Computed values

According to r2SCAN+rVV10, the band of the bend of OH bonded to Hf (one mode per cell) at the reacting site before the step O-H* + AlMe3 → O-AlMe2* + CH4 on hydroxylated (-111) face of monoclinic-phase HfO2 with singly coordinated OH at 2.3 nm⁻² and bridging OH at 2.3 nm⁻² (cell area 1.3 nm²) (remark: such values missed their lab check in r2SCAN+rVV10) has a harmonic normal-mode frequency of 689 cm-1.